{"formula": "face-centered cubic Zr", "xc": "r²SCAN", "bulk modulus B [GPa]": 90, "experiment": "Zr (hcp, P63/mmc): bulk modulus = 89.8 GPa (polycrystal, 298 K)"}
{"formula": "PbMg2Se2Te", "sg": "P3m1", "xc": "PET-OMAD-S (machine-learned potential)", "bulk modulus B [GPa]": 53}
{"formula": "VScB2O6", "sg": "R-3, no. 148", "xc": "PET-OMat-S (machine-learned potential)", "bulk modulus B [GPa]": 167}
{"formula": "Sc2AlN3", "sg": "Cmc21", "xc": "PET-OMAD-S (machine-learned potential)", "bulk modulus B [GPa]": 164}
{"formula": "CS2", "sg": "P42/mnm, no. 136", "case": "under 1.5 GPa", "xc": "r2SCAN+D3(BJ)", "bulk modulus B [GPa]": 15}
{"formula": "ordered CdSe0.5Te0.5", "sg": "Pmn21, no. 31", "xc": "LDA", "bulk modulus B [GPa]": 50}
{"formula": "Ga2Cd3Sr", "sg": "P6/mmm, no. 191", "xc": "GGA-PBEsol", "bulk modulus B [GPa]": 50}
{"formula": "LiBaSi", "sg": "P63/mmc, no. 194", "case": "cell parameters taken from BaZnSi", "xc": "GGA-PBEsol", "bulk modulus B [GPa]": 42}
{"formula": "Au3ZrSr2Sb4", "sg": "P-4m2, no. 115", "case": "cell parameters taken from Sr2ZrPd3Sb4", "xc": "GGA-PBEsol", "bulk modulus B [GPa]": 101}
{"formula": "COTe", "sg": "R3m, no. 160", "xc": "HSE06+D3", "bulk modulus B [GPa]": 4}
{"formula": "ordered CsLaS0.5Se1.5", "sg": "P3m1, no. 156", "xc": "SevenNet-l3i5 (machine-learned potential)", "bulk modulus B [GPa]": 29}
{"formula": "Ni2Ta3", "sg": "I4/mmm, no. 139", "xc": "MACE-MPA-0 (machine-learned potential)", "bulk modulus B [GPa]": 183}